Calculated properties

monoclinic HfO2(001) (aminated, bridging NH2: 3.8 nm⁻², bridging OH: 3.8 nm⁻²), inhibitor layer of butanethiol (bound by BuSH + NH2* → C4H9S* + NH3), in-plane cell area 1.06 nm² | ωB97M-V//r²SCAN+rVV10 (remark: r2SCAN+rVV10 missed its lab check on layers' densities and losses; the slab has a lower form) | saturation coverage, until sites run out or further molecules gain over 0.5 eV less than the first 3.8 molecules per nm²
clean Rh(111), P atom (in HP; bonded to H, and to 3 Rh of the surface) of reacted PH3 (split into HP (on Rh) and 2 × H (on Rh)), surface coverage 1.01 nm⁻² | RPBE ΔSCF on r²SCAN+rVV10 geometries (remark: its lab check passed, but had no case like this; other products may be lower) | phosphorus 2p3/2 electron binding energy below the Fermi level after calibration against a single experimental peak 129.34 eV
an isolated pair of neutral Fe and Te atoms, lowest electronic state found, head-on collision, by centre-of-mass energy | scalar-relativistic CCSD(T) (remark: not checked against measurements) | distance of closest approach at 1 eV 1.861 Å | distance of closest approach at 3 eV 1.773 Å | distance of closest approach at 10 eV 1.602 Å | distance of closest approach at 30 eV 1.385 Å | distance of closest approach at 300 eV 0.864 Å | distance of closest approach at 1000 eV 0.619 Å
otherwise H-covered 4H-SiC(0001) with bilayer steps, reaction C2H2(g) → C2H2* (addition to dangling bonds; one C atom bonds to the bare site) at a bare C atom at a step's edge, a neighbouring C bears H, 2.62 nm² cell | ωB97M-V//r²SCAN+rVV10 with a CCSD(T) cluster correction (remark: r2SCAN+rVV10 missed its lab check on barriers) | E_a (relative to the adsorbed state) 0.42 eV | transition-state energy relative to the separated reactants 0.19 eV | energy barrier of the reverse step 1.04 eV | overall kinetic barrier (largest cumulative energy climb between any state and a later one) 0.42 eV
InGaZnO4 (P2/m), Rh on Ga's site, Ga and Zn ordered in rows, charge +1, spin 1/2, about Cs symmetry, nucleus: Ga with 4 O at 1.88 to 1.91 Å, 3.15 Å from the atom with the most spin | HSE06 (remark: the isotropic part lacks core polarization) | gallium-69 contact hyperfine constant -6.94 MHz | axial hyperfine coupling constant b of ⁶⁹Ga (with A∥ = a + 2b) 0.35 MHz
amorphous indium gallium zinc oxide with an atomic ratio of In:Ga:Zn = 4:2:3, O atom (bonded to 3 In and 1 Ga; 3.44 Å from the defect) at interstitial H (charge +1; as a hydroxyl; nearest metals In at 2.6 Å, In at 2.6 Å, In at 2.7 Å, Ga at 2.8 Å and In at 3.0 Å) | LAK on r²SCAN geometries (remark: such values missed their lab check; a learned potential made the glass) | ¹⁷O NMR quadrupolar coupling parameter C_Q 2.24 MHz
silicon-doped Pca2_1 ZrO2 (6.25% of cation sites) with the dopants filling neighbouring cation planes perpendicular to the polar c axis successively, cell and ions relaxed to zero stress, Zr30Si2O64 cell, single-domain state, 1 along the long axis, 3 along P measured from the fluorite phase | r²SCAN (remark: not checked against measurements) | piezoelectric coefficient d33 -2.1 pm/V | piezoelectric coefficient d31 -5.2 pm/V | piezoelectric coefficient d32 -3.7 pm/V | piezoelectric coefficient d15 -7.0 pm/V | piezoelectric coefficient d24 10.2 pm/V | film piezoelectric modulus d33,f under substrate clamping, along c -4.47 pm/V
molybdenum (Im-3m, No. 229), off-center substitutional H at the Mo site | PBEsol (remark: not checked against measurements) | ΔE_f relative to the most stable H site 1.89 eV
alpha-quartz silica, Hg dopant on a Si site, M_tot = 0 μ_B at q = 0, M_tot = 1 μ_B at q = -1, metastable state at q = 0 | r²SCAN (remark: a lower electronic state was found; one vibration describes it poorly; such barriers missed their lab check, and real ones can be far lower) | classical thermal barrier for hole capture from the 1D configuration-coordinate model, starting charge state -1 0.39 eV | E_b (Marcus), hole capture, q = -1 0.08 eV
one added water molecule (whole or as two hydroxyls) in amorphous In-Zn oxide (In:Zn = 1:3), at a site beside a void where it rests at charge 0 as two hydroxyls, with O bonded to Zn at 2.01 Å, Zn at 2.04 Å, Zn at 2.06 Å, and O bonded to Zn at 2.04 Å, Zn at 2.08 Å, Zn at 2.09 Å, Fermi level at the conduction band minimum, against water vapour | HISS (remark: a learned potential made the glass; not checked against measurements, and a related check on crystals missed; without dispersion; one site in one model) | formation energy in charge state 0 -1.53 eV
rock-salt magnesium oxide, Mn dopant on a Mg site, defect conc. 1E20/cm3, q = +2, 3 unpaired e⁻, excl. free-carrier scattering | r²SCAN + T-matrix and Boltzmann transport (remark: this method missed its lab check on dopants that give free carriers; the defect's scattering is probably a little low; leaves out scattering by the defect's spin or reorientation) | relative decrease in lattice thermal conductivity κ_L at 300 K 17 % | additional thermal resistivity at 300 K 3.9 m K/kW
bare W(110) vs. amorphous Si3N4, NH2 and NH densities 4.3 and 4.3 nm⁻², initial uptake of Mo(C6H6)2 after the inhibitor acetic acid (100 Pa; a full layer wherever it stays), precursor partial pressure 10 Pa | transition-state theory on optB88-vdW//r²SCAN+rVV10 (no better than guessing on published processes) (remark: r2SCAN+rVV10 missed its lab check on sticking probabilities; first steps on ideal surfaces, not a film's selectivity; one patch of a glass that a learned potential made; the slab has a lower form; this approach missed its lab check on selectivity; uptake on Si3N4 is rough; uptake on W(110) is rough) | log10[uptake rate on W(110) / uptake rate on Si3N4] at 250 °C -9.8 | log10[uptake rate on W(110) / uptake rate on Si3N4] at 350 °C -8.8
O vacancy near the interface of amorphous HfO2 on monolayer WSe2, 2.0 Å into the amorphous HfO2 from interface 1, total charge 0, reaction: the O vacancy + H2 → 2 H on its cations | HISS (remark: one path at one site in one model; the H2 is bound to the site; a doubtful saddle; no saddle lies above both ends; not checked against measurements) | E_TS − E_FS 2.00 eV
HCl-mediated Al–O bond scission in the Al2O3 model cluster Al(OH)2(H2O)-OAl(OH)2(H2O) in water, 3 more waters included explicitly, 1 mol dm⁻³ etchant with its components already associated, metal first takes up the new ligand | ωB97M-V/C-PCM//B3LYP-D4 (remark: this method missed its lab check; includes the metal's uptake of water; the metal may hold too few waters; forms with a further bridge, which can be much lower, were left out) | ΔG_RC relative to isolated reactants (T = 25 °C) -73.5 kJ mol⁻¹ | G(TS1) − G(separated reactants) for Al–Cl formation at 25 °C -26.5 kJ mol⁻¹ | relative Gibbs energy ΔG of the intermediate (bond uncleaved, incoming non-water group bound to the metal, 25 °C, separated reactants as zero) -59.2 kJ mol⁻¹ | G_rel(TS2) at 25 °C (Al–O bond rupture, isolated reactants = 0) -13.2 kJ mol⁻¹ | free energy of the product complex with respect to the isolated reactants at 25 °C -29.9 kJ mol⁻¹
bare Pt(111) following oxygen adsorption, 30.0 × 10¹⁴ cm⁻² O added, 0.80 nm² slab cell | r²SCAN+rVV10 (remark: a rebuilt layer, which a real surface needn't reach; r2SCAN+rVV10's magnetism here may be an artefact; this method missed its lab check on level shifts) | surface work function 5.82 eV | work function change relative to the unmodified surface 0.03 eV
the gas-phase ion-pair formation e⁻ + SbCl3(OH2) → SbCl2(OH2)⁺ + Cl⁻ + e⁻ | B2GP-PLYP-D3(BJ)//ωB97X-D3(BJ) (remark: not checked against measurements) | thermochemical threshold E_th(0 K) 7.00 eV